- dizinc titanate (P4$_1$22, tetragonal), neutral missing Ti atom, supercell of 28 atoms: GGA-PBE (remark: doubtful) net spin magnetization integrated over the cell 3.998 μB